Simulation summary

Cs5Ac2F12 in C2/m, no. 12 was studied in DFT (r2SCAN), where its resistivity times mean free path along worst axis equals 348 ×10⁻¹⁶ Ω m² and its spin polarisation of current equals -100 %.
KHgRu2O8 in P-1, no. 2 was studied in DFT (r2SCAN), where its electron mass (at 24° from [1−11]) equals 1.7 m_e and its electron mass (at 17° from c) equals 4.7 m_e.
Within r²SCAN+rVV10, Sr4SbAt5 in C2/m is found to have an energy above hull of 7 meV/atom, a density of 5.56 g/cm³ and a formation energy with spin-orbit coupling of -1.496 eV/atom.
Ba2PdCuBi2 in P-6m2, no. 187 was studied in r²SCAN+rVV10, where its volume equals 30.8 Å³ per atom.